We ran PBEsol on LaNi2In [No. 166] and found that its DOS within ~0.2 eV of EF is 0.741 states/eV per atom and its Fermi velocity averaged over the Fermi surface is 3.902 10⁵ m/s.
We ran PBEsol on a (001)-oriented surface of RbSmC2O6 [No. 15] (film thickness 13.3 Å) and found that its DOS within ~0.2 eV of EF is 0.728 states/eV per atom, its spin polarisation of the electronic states near the Fermi level is 100 % and its largest single-site spin moment (m_max) is 5.018 μ_B.
We ran PBEsol on a (110)-oriented surface of ScPt2Zn [No. 123] (film thickness 9.3 Å) and found that its DOS within ~0.2 eV of EF is 0.316 states/eV per atom.
When a (111)-oriented surface of L12 ScRh3 (film thickness 4.5 Å) is calculated with optB88-vdW, the DOS within ~0.2 eV of EF is 1.660 states/eV per atom.
We ran r²SCAN+rVV10 on Co4AgAl5 [P4/mmm] and found that its DOS within ~0.2 eV of EF is 0.445 states/eV per atom.
We ran r²SCAN on the (110) surface of Ti5Co3Al2 [P4/mmm] (8.1 Å film) (remark: doubtful) and found that its DOS within ~0.2 eV of EF is 0.704 states/eV per atom, its spin polarisation of the electronic states near the Fermi level is 23.49 % and its largest single-site spin moment (m_max) is 1.461 μ_B.
We ran BEEF-vdW on a (110)-oriented surface of Sc2RuNi [No. 123] (film thickness 13.5 Å) and found that its DOS within ~0.2 eV of EF is 0.596 states/eV per atom.
When CaPdAuGa2 [No. 129] is calculated with PBEsol, the DOS within ~0.2 eV of EF is 0.454 states/eV per atom.